Calculated properties

At the DFT (PBEsol) level, Co2PtRh in P2/m, No. 10 shows a mean Pt-site bond distance (CN = 14) of 2.787 angstrom.